Simulation summary

With r2SCAN meta-GGA, we obtain for Ca6Zn2Al [Immm] an atomic volume of 30.9 Å³ per atom.

With r2SCAN meta-GGA, we obtain for SrLaIn [P3m1] a Re ε_r at 633 nm wavelength of -2.9 and an imaginary part of the dielectric constant at a wavelength of 633 nm of 15.